Simulation summary

According to BEEF-vdW, AgCuTiF8 (space group P3m1) (at 8 GPa) (remark: doubtful) has a total magnetic moment per atom of 0.02 μB per atom.